First-principles data

According to r²SCAN-D4/SMD//B3LYP-D4, the wet-etch step in which aqueous HF2⁻ breaks the Si-Ge bond of the SiGe cluster model Si(OH)3-GeH3 (microsolvated by 3 extra waters, 1 mol/L etchant, associative route) (remark: this method missed its lab check) has a relative free energy of the bond-cleaved second intermediate bearing a new group on its center (25 °C, sum of isolated reactants set to zero) of -1.1 kJ/mol.